PBEsol gives In4GaAsSb4 (Imm2) an elastic Debye temperature θD of 209.5 K.
vdW-DF-cx gives the Ni3GeSe4(100) surface (I-42m) (slab thickness = 13.4 Å) (remark: doubtful: it includes the strain energy of another functional's geometry) a surface energy per unit area of 0.68 J/m^2.
vdW-DF2 predicts that the (100) surface of CaZn3Ge2 (C2/m) (14.4 Å film) (remark: doubtful: it includes the strain energy of another functional's geometry) has a surface energy per unit area of 0.74 J/m^2.
MACE-MPA-0 (machine-learned potential) gives an iridium dopant on a cobalt site (Ir_Co) (11-fold site) in CaCo6As4 (P-6m2) (substituted fraction x = 1/18) a substitution energy of 0.07 eV.
r2SCAN gives the BaPdGe2(11-20) surface (R-3m) (slab thickness = 8.6 Å) a workfunction of 3.21 eV.
DD-r²SCANH gives Sr substituting for Mg in Mg2C3 (Pnnm) (1 in 16) a theoretical largest spacing between adjacent energy levels near the Fermi level of 2.845 eV and a theoretical HOMO-LUMO gap of 2.845 eV.
SCAN+rVV10 predicts that Mg2NH (Fd-3m) has a median energy of optical transitions of 6.056 eV.
PBEsol gives a slab cut parallel to the (110) plane of FePd2Zn (thickness ≈ 8 Å) a magnetic moment of 0.85 μB per atom.